According to DFT (r2SCAN), CsMo6Se7 (R-3) has a Cs 5p orbital occupancy per atom of 6.0, an occupied Cs 5p band center relative to the Fermi level of -8.70 eV, a Mo 4d orbital occupancy per atom of 5.1, an occupied Mo 4d band center relative to the Fermi level of -2.44 eV, a Se 4p orbital occupancy per atom of 4.5 and an occupied Se 4p band center relative to the Fermi level of -3.15 eV.
At the DFT (r2SCAN) level, monoclinic Ca₃Ni₂Si₄ (C2/m, no. 12) shows a Ni 3d orbital occupancy per atom of 9.0, an occupied Ni 3d band center relative to the Fermi level of -1.98 eV, a Si 3p orbital occupancy per atom of 3.4 and an occupied Si 3p band center relative to the Fermi level of -2.80 eV.
According to DFT (r2SCAN), monoclinic Mo₂Pd₃Pt₄ (C2/m, no. 12) has a Mo 4d orbital occupancy per atom of 5.1, an occupied Mo 4d band center relative to the Fermi level of -3.18 eV, a Pd 4d orbital occupancy per atom of 9.2, an occupied Pd 4d band center relative to the Fermi level of -3.43 eV, a Pt 5d orbital occupancy per atom of 8.9 and an occupied Pt 5d band center relative to the Fermi level of -3.85 eV.
At the DFT (r2SCAN) level, trigonal Cs₂LiAlH₆ (P3̄m1, no. 164) shows a Cs 5p orbital occupancy per atom of 6.0, a DOS-weighted average of E − E_VBM over occupied Cs 5p states of -7.88 eV, an Al 3p orbital occupancy per atom of 2.2, a DOS-weighted average of E − E_VBM over occupied Al 3p states of -2.51 eV, a H 1s orbital occupancy per atom of 1.4 and a DOS-weighted average of E − E_VBM over occupied H 1s states of -1.82 eV.
According to DFT (r2SCAN), tetragonal Y₅Ni₂Sb (I4/mcm, no. 140) has an Y 4d orbital occupancy per atom of 2.1, an occupied Y 4d band center relative to the Fermi level of -1.70 eV, a Ni 3d orbital occupancy per atom of 8.8, an occupied Ni 3d band center relative to the Fermi level of -1.89 eV, a Sb 5s orbital occupancy per atom of 1.5 and an occupied Sb 5s band center relative to the Fermi level of -9.90 eV.
According to r2SCAN+rVV10, cubic Fr₂SnCl₆ (Fm3̄m, no. 225) has a Sn 5s orbital occupancy per atom of 1.1, a DOS-weighted average of E − E_VBM over occupied Sn 5s states of -7.39 eV, a Sn 5p orbital occupancy per atom of 1.8, a Cl 3p orbital occupancy per atom of 5.5 and a DOS-weighted average of E − E_VBM over occupied Cl 3p states of -1.05 eV.
According to r2SCAN+rVV10, tetragonal BaSbSe₂F (P4/nmm, no. 129) has a Se 4p orbital occupancy per atom of 4.7, a DOS-weighted average of E − E_VBM over occupied Se 4p states of -2.16 eV, a F 2p orbital occupancy per atom of 5.7 and a DOS-weighted average of E − E_VBM over occupied F 2p states of -4.78 eV.
At the r2SCAN+rVV10 level, Ba2SnTe2Se2 (P21/m) shows a Ba 5p orbital occupancy per atom of 6.0, a DOS-weighted average of E − E_VBM over occupied Ba 5p states of -13.12 eV, a Sn 5s orbital occupancy per atom of 1.3, a DOS-weighted average of E − E_VBM over occupied Sn 5s states of -8.12 eV, a Sn 5p orbital occupancy per atom of 2.3 and a Te 5s orbital occupancy per atom of 1.8.
According to r2SCAN+rVV10, Sr4La2Sb3O2 (I4/mmm) has a La 5d orbital occupancy per atom of 1.8, an occupied La 5d band center relative to the Fermi level of -3.11 eV, a La 4f orbital occupancy per atom of 0.2, an occupied La 4f band center relative to the Fermi level of -3.01 eV, a Sb 5s orbital occupancy per atom of 1.7 and an occupied Sb 5s band center relative to the Fermi level of -9.60 eV.
According to DFT (r2SCAN), tau-Ni₂₃B₆ has a Ni 3d orbital occupancy per atom of 8.8, an occupied Ni 3d band center relative to the Fermi level of -2.17 eV, a B 2p orbital occupancy per atom of 2.8 and an occupied B 2p band center relative to the Fermi level of -4.89 eV.
At the DFT (r2SCAN) level, tetragonal CuFeSe₂ (P4̄2m, no. 111) shows a Cu 3d orbital occupancy per atom of 9.7, a DOS-weighted average of E − E_VBM over occupied Cu 3d states of -2.57 eV, a Fe 3d orbital occupancy per atom of 6.3, a DOS-weighted average of E − E_VBM over occupied Fe 3d states of -3.96 eV, a Se 4p orbital occupancy per atom of 4.7 and a DOS-weighted average of E − E_VBM over occupied Se 4p states of -3.50 eV.
At the r2SCAN+rVV10 level, monoclinic C₁₃H₁₁Cl₂N₃O₃ (P2₁, no. 4) shows a C 2p orbital occupancy per atom of 2.6, a DOS-weighted average of E − E_VBM over occupied C 2p states of -5.44 eV, a H 1s orbital occupancy per atom of 0.6, a DOS-weighted average of E − E_VBM over occupied H 1s states of -6.79 eV, an O 2p orbital occupancy per atom of 4.8 and a DOS-weighted average of E − E_VBM over occupied O 2p states of -4.48 eV.
According to r2SCAN+rVV10, Nd3Au3Bi4 (I-43d) has a Bi 6p orbital occupancy per atom of 3.6 and a DOS-weighted average of E − E_VBM over occupied Bi 6p states of -2.44 eV.
According to DFT (r2SCAN), rhombohedral FrTl(SO₄)₂ (R3̄, no. 148) has a Tl 6s orbital occupancy per atom of 0.7, a DOS-weighted average of E − E_VBM over occupied Tl 6s states of -6.43 eV, a Tl 6p orbital occupancy per atom of 0.7, a DOS-weighted average of E − E_VBM over occupied Tl 6p states of -5.39 eV, a S 3p orbital occupancy per atom of 1.2 and a DOS-weighted average of E − E_VBM over occupied S 3p states of -5.75 eV.
According to r2SCAN+U, NiPtCrO6 (P-31c) has an O 2p orbital occupancy per atom of 4.8 and an occupied O 2p band center relative to the Fermi level of -3.73 eV.
At the r2SCAN+rVV10 level, monoclinic Ba₄Te₃F₂ (C2/m, no. 12) shows a Ba 5p orbital occupancy per atom of 6.0, a DOS-weighted average of E − E_VBM over occupied Ba 5p states of -12.70 eV, a Te 5s orbital occupancy per atom of 1.9, a DOS-weighted average of E − E_VBM over occupied Te 5s states of -9.41 eV, a Te 5p orbital occupancy per atom of 5.3 and a DOS-weighted average of E − E_VBM over occupied Te 5p states of -1.10 eV.
According to DFT (r2SCAN), LaCu2ZnAl (I-4m2) has a Zn 3d orbital occupancy per atom of 9.9, an occupied Zn 3d band center relative to the Fermi level of -7.29 eV, an Al 3p orbital occupancy per atom of 2.7 and an occupied Al 3p band center relative to the Fermi level of -2.59 eV.
At the DFT (r2SCAN) level, tetragonal Zr₂ZnGa₉ (P4/mmm, no. 123) shows a Zr 4d orbital occupancy per atom of 3.3, an occupied Zr 4d band center relative to the Fermi level of -2.73 eV, a Zn 3d orbital occupancy per atom of 10, an occupied Zn 3d band center relative to the Fermi level of -7.73 eV, a Ga 4s orbital occupancy per atom of 1.1 and an occupied Ga 4s band center relative to the Fermi level of -6.29 eV.
According to r2SCAN+rVV10, tetragonal PtCOCl₂ (P4₂/m, no. 84) has a Pt 5d orbital occupancy per atom of 8.4, a DOS-weighted average of E − E_VBM over occupied Pt 5d states of -3.47 eV, a C 2p orbital occupancy per atom of 2.1, a DOS-weighted average of E − E_VBM over occupied C 2p states of -7.57 eV, an O 2p orbital occupancy per atom of 4.4 and a DOS-weighted average of E − E_VBM over occupied O 2p states of -7.36 eV.
According to r2SCAN+rVV10, triclinic C₁₈H₁₄Br₄N₂O₆ (P1̄, no. 2) has a C 2p orbital occupancy per atom of 2.5, a DOS-weighted average of E − E_VBM over occupied C 2p states of -5.21 eV, a H 1s orbital occupancy per atom of 0.6, a DOS-weighted average of E − E_VBM over occupied H 1s states of -6.53 eV, an O 2p orbital occupancy per atom of 4.8 and a DOS-weighted average of E − E_VBM over occupied O 2p states of -3.10 eV.
According to DFT (r2SCAN), Lu2RuB6 (Pbam) has a B 2p orbital occupancy per atom of 2.5 and an occupied B 2p band center relative to the Fermi level of -4.75 eV.
According to DFT (r2SCAN), BaSrRh2Sn2 (P4mm) has a Ba 5p orbital occupancy per atom of 6.0, an occupied Ba 5p band center relative to the Fermi level of -14.03 eV, a Rh 4d orbital occupancy per atom of 8.6, an occupied Rh 4d band center relative to the Fermi level of -2.46 eV, a Sn 5s orbital occupancy per atom of 1.5 and an occupied Sn 5s band center relative to the Fermi level of -7.74 eV.
According to r2SCAN+U, monoclinic Tl₂Cu₃RhF₁₂ (C2/m, no. 12) has a Rh 4d orbital occupancy per atom of 6.6, a DOS-weighted average of E − E_VBM over occupied Rh 4d states of -3.28 eV, a F 2p orbital occupancy per atom of 5.6 and a DOS-weighted average of E − E_VBM over occupied F 2p states of -3.73 eV.
At the DFT (r2SCAN) level, monoclinic Sr₃Pt₃Ge (C2/m, no. 12) shows a Pt 5d orbital occupancy per atom of 9.3, an occupied Pt 5d band center relative to the Fermi level of -2.99 eV, a Ge 4s orbital occupancy per atom of 1.6, an occupied Ge 4s band center relative to the Fermi level of -8.86 eV, a Ge 4p orbital occupancy per atom of 3.1 and an occupied Ge 4p band center relative to the Fermi level of -3.57 eV.